Calculated properties

Compound  Space group  System  Functional  Remark  Result
trigonal SrCd2As2  P-3m1  +1.6% uniaxial strain along [0001], other dimensions held  LDA  -  strain energy 1.841 meV atom⁻¹; uniaxial normal stress (compression negative) 1.494 GPa
SnGe4Si7  P3m1  -  r2SCAN+SOC  doubtful: it includes the strain energy of another functional's geometry  formation enthalpy 0.07 eV atom⁻¹
orthorhombic Ti5C2N3  Immm  -1.5% biaxial strain in the (001) plane  SevenNet-0 (machine-learned potential)  -  cell volume per atom 9.6 Å³/atom
YMnCuP2  I-4m2  -  r2SCAN  not the ground state  N(E) within ~0.2 eV of EF 0.412 states/eV per atom; near-EF spin polarization 1.32 %; maximum site-projected spin moment 2.935 μB
cubic Fe2CrMn  Fm-3m  -  r2SCAN  doubtful  formation enthalpy 0.22 eV atom⁻¹
Li3MgO  Pm-3m  -  r2SCAN  -  cell volume per atom 13.8 Å³/atom
orthorhombic ordered Sc0.2Al0.8N  Immm  -  r2SCAN  -  lattice parameter a 2.912 angstrom; lattice parameter b 4.200 angstrom; cell length c 14.61 angstrom; D_calc 4.144 g/cc; mean nearest-neighbour distance 2.023 angstrom; minimum first-shell distance around Al 1.988 angstrom
hexagonal Sc6CuTeSe  P-62m  -  HISS+SOC  doubtful: it includes the strain energy of another functional's geometry  energy per atom referenced to the P-6 atomic arrangement 2.355 meV atom⁻¹
trigonal Ba3FeTa2O9  P-3m1  -3% biaxial strain in the (0001) plane  PBEsol+DMFT  -  max. long-lived d moment (PM state) 3.819 μB; largest instantaneous d-electron local moment 3.848 μB
monoclinic Cu3AgZn2Si2Te8  C2  +0.5% biaxial strain in the (010) plane  r2SCAN  -  cell volume per atom 27.5 Å³/atom
TaCl3Br  C2/m  -  optB88-vdW  -  calculated VBM–CBM gap 1.10 eV
tetragonal V2Ir3Zn  P4/mmm  at 3 GPa  PBEsol+SOC  -  N(E) within ~0.2 eV of EF 0.919 states/eV per atom